DFT results

Crystal & Symmetry & System & Theory & Remark & Result \\
\hline
BaRuP & P4/nmm, no. 129 & - & r²SCAN & - & computed energy gap 0.0 eV \\
iridium diboride (IrB$_2$) & Pmmn, no. 59 & - & RPA@r2SCAN & - & heat of formation -0.1 eV per atom \\
zircon-type BVO & - & - & MS1 & - & computed energy gap 2.8 eV \\
Ca$_2$SeTe & P$\bar{6}$m2, no. 187 & - & rMS-RPBEl & - & heat of formation -1.7 eV per atom \\
Ta$_3$Rh$_5$ & Cmmm, no. 65 & - & optB88-vdW & doubtful: it includes the strain energy of another functional's geometry & heat of formation -0.5 eV per atom \\
AgLa2Y & P4mm & - & DFT-LDA & - & computed energy gap 0.0 eV \\
InSnIBr$_2$ & C2/m, no. 12 & - & HSE & - & heat of formation -0.7 eV per atom \\
FePtP & P4/nmm, no. 129 & - & rev-vdW-DF2 & - & average volume per atom 13 Å^3/atom \\
Li$_2$LaScTe$_4$ & P2/m, no. 10 & - & r2SCAN+D3(BJ) & doubtful & effective mass of electrons 0.52 m0 \\
AgSbTe & C2/m & - & r²SCAN & - & wavenumber of the lowest-lying optical phonon at the Brillouin zone centre (negative if imaginary) 12.14 cm^-1 \\
BeCd$_3$STe$_3$ & P3m1, no. 156 & - & GLLB-SC & - & hole effective mass (harmonic mean over directions) 0.289 m0 \\
Y$_2$B$_3$C & Imm2, no. 44 & - & PET-OMAD-S (machine-learned potential) & - & wavenumber of the lowest-lying optical phonon at the Brillouin zone centre (negative if imaginary) 176.9 cm^-1 \\
MnInSn & Pmmm & - & r²SCAN & - & heat of formation 0.0 eV per atom \\
Cd$_5$Se$_2$Te$_3$ & R3m, no. 160 & - & PET-MAD-S 1.6 (machine-learned potential) & - & average volume per atom 33 Å^3/atom \\
chalcopyrite magnesium silicon nitride & - & - & RPA@r2SCAN & - & heat of formation -1.3 eV per atom \\
zinc(II) selenide (ZnSe) & - & -3% uniaxial deformation along [111] & PBEsol+U & - & strain energy 6.723 meV/atom; σ$_{uniaxial}$ (tensile > 0) -2.864 GPa \\